Simulation summary

crystal & functional & remark & shortest interatomic distance to Cu at the top of the lowest hopping barrier [angstrom] & height above the topmost atom of the clean surface at the saddle point of the lowest-barrier hop [angstrom] & net Bader charge at the saddle point of the lowest-energy hopping path [e] & absolute Hirshfeld spin moment of the adatom at the saddle point of the easiest hop [μB] \\
\hline
one Cu adatom on Cu(111) with substitutional Ru at x = 0.25 in the first atomic layer & PBEsol & the added element's arrangement is assumed & 2.32 & 1.75 & 0.09 & 0.00 \\